Simulation summary

AgCoTa₂ in Pmm2 by PBEsol → density ρ 14.30 g cm⁻³, mean nearest-neighbor separation 2.735 Å, a 2.775 Å, b-axis lattice constant 4.542 Å, c-axis lattice parameter 4.870 Å, Ta-site bond length averaged over the 12 nearest neighbours 2.794 Å
C₄H₁₆B₅NO₁₁ in P1, +1.5% (001) biaxial strain, out-of-plane dimension fixed by r²SCAN+D3(BJ) (remark: doubtful: the cell isn't fully relaxed) → m_e* 0.71 mₑ
GaIn₂AlP₃Sb in Pm, (001) biaxial strain, ε = +1.6% by SevenNet-l3i5 (machine-learned potential) → volume 26 Å³/atom
PtSnTiSe₆ in R3, P = 1 GPa by PBEsol+DMFT → long-time d-shell moment in the paramagnet (maximum over sites) 0.078 Bohr magnetons, largest instantaneous d-shell moment m_inst 1.428 Bohr magnetons
AgNa₂PS₄ in I4̄ by HSE06 → E_form -0.7 eV atom⁻¹
Zn₅CdS₆ in R3 by PBEsol → volume 20 Å³/atom
TaCu₂LiSeS₃ in Ima2 by MACE-MPA-0 (machine-learned potential) → transverse wave speed c_T in a polycrystalline solid 1.793 km s⁻¹, elastic Debye temperature θ_D 204.8 K
Mn2Ir4GaAl in P4/mmm by MACE-MPA-0 (machine-learned potential) → volume 14 Å³/atom